## Cu3Cd in Pm-3m
HSE06 hybrid DFT results
remark: doubtful: it includes the strain energy of another functional's geometry
ΔH_f: 0.04 eV/atom

## rhombohedral CaIn2TiO6 in R3
r2SCAN meta-GGA results
ΔH_f: -2.56 eV/atom